r2SCAN predicts that an O atom (neighbours Ga at 1.88 Å (which has 4 O), In at 2.12 Å (5 O), In at 2.18 Å (5 O); 2.89 Å from the defect) at an O vacancy (charge +2; the missing O was bonded to 3 In; nearest metals In at 2.3 Å, In at 2.4 Å, In at 3.0 Å, Ga at 3.5 Å and In at 3.6 Å) in amorphous InGaZnO4 of low density (5.53 g/cm³) (remark: not checked against measurements; a learned potential made the glass; includes a lasting rearrangement of the glass; without the cell's charged background, about 0.2 eV higher per unit of positive charge; with the core hole its sign may differ) has an initial-state contribution to the O 1s binding energy shift from the average over O atoms in the defect-free film of 0.05 eV and an initial-state O 1s core-level binding energy shift relative to the same atom in the defect-free structure of 0.83 eV.
r2SCAN predicts that an O atom (bonded to 3 In; 2.99 Å from the defect) at interstitial H (charge +1; as a hydroxyl; nearest metals In at 2.5 Å, In at 2.7 Å, Zn at 2.8 Å, In at 2.9 Å and In at 3.0 Å) in amorphous In-Ga-Zn-O (In:Ga:Zn = 5:1:3) (remark: not checked against measurements; a learned potential made the glass; without the cell's charged background, about 0.2 eV higher per unit of positive charge; with the core hole its sign may differ) has an initial-state contribution to the O 1s binding energy shift from the average over O atoms in the defect-free film of -0.29 eV and an initial-state O 1s core-level binding energy shift relative to the same atom in the defect-free structure of -0.03 eV.